Calculated properties

Formula; Symmetry; System; Method; Remark; Result
(001)-oriented Au3Sn2Ge2 surface; C2/m, monoclinic; t_film = 12.5 Å; DFT (r2SCAN); -; "mean nearest-neighbour distance 2.642 Å; height difference between the highest and lowest nuclei in the film 10.27 Å; separation of the closest pair of atoms 2.549 Å"
(001)-oriented BaIrAs2 surface; Cmcm, orthorhombic; t_film = 6.8 Å; PET-OMAD-S (machine-learned potential); -; surface energy 0.70 J m⁻²
(110)-oriented Sn4BiTe5 surface; I4/m, tetragonal; t_film = 7.0 Å; r2SCAN+SOC; doubtful; workfunction 4.00 eV
Cs3Ag3As2; R-3m, rhombohedral; -; hybrid DFT (HSE06); -; "Voigt–Reuss–Hill shear modulus 7.04 GPa; Young's modulus E in the Hill approximation 18.74 GPa; stiffness matrix element C11 29.00 GPa; stiffness matrix element C12 9.42 GPa; stiffness matrix element C13 14.11 GPa; stiffness matrix element C33 34.87 GPa"
LaIrAl; Pnma, orthorhombic; neutral vacant Al site, supercell size: 24 atoms; DFT (PBEsol); -; DOS within ~0.4 eV of EF 0.618 states/eV per atom
(101)-oriented Fe4Co3 surface; I4/mmm, tetragonal; t_film = 8.3 Å; optPBE-vdW; doubtful: it includes the strain energy of another functional's geometry; surface energy 2.67 J m⁻²
(010)-oriented HgZn2Se3 surface; Cc, monoclinic; t_film = 6.2 Å; hybrid DFT (HSE06); -; surface energy 0.29 J m⁻²
MgCdHg2Se4; I-42m; -; DFT (PBEsol); -; compression modulus 50 GPa